At the MACE-MPA-0 (machine-learned potential) level, CaMg5SnGeO2 (Amm2) (remark: without LO-TO splitting) shows a maximum zone-center phonon frequency (no LO-TO splitting) of 351 cm-1.
At the DFT (PBEsol) level, a two-dimensional (2D) nanosheet of WTiSe4 (remark: without LO-TO splitting) shows a maximum zone-center phonon frequency (no LO-TO splitting) of 317 cm-1.
At the PET-OMat-S (machine-learned potential) level, Mn6GaPdN2 (Fm-3m) (remark: without LO-TO splitting) shows a maximum zone-center phonon frequency (no LO-TO splitting) of 549 cm-1.
According to PET-OMat-S (machine-learned potential), TiFeCoPt (P4mm) (remark: without LO-TO splitting) has a maximum zone-center phonon frequency (no LO-TO splitting) of 250 cm-1.
According to MACE-MPA-0 (machine-learned potential), Cd2BiTaO6 (R-3) (remark: without LO-TO splitting) has a maximum zone-center phonon frequency (no LO-TO splitting) of 698 cm-1.
According to MACE-MPA-0+D3(BJ) (machine-learned potential), Ag2InAlO4 (P-6m2) (remark: without LO-TO splitting) has a maximum zone-center phonon frequency (no LO-TO splitting) of 648 cm-1.
According to DFT (PBE), CuZr2 (I4/mmm) (remark: without LO-TO splitting) has a maximum zone-center phonon frequency (no LO-TO splitting) of 209 cm-1.
At the SevenNet-0 (machine-learned potential) level, Cr2Tl (I4/mmm) (+1% [001] uniaxial strain) (remark: without LO-TO splitting) shows a maximum zone-center phonon frequency (no LO-TO splitting) of 196 cm-1.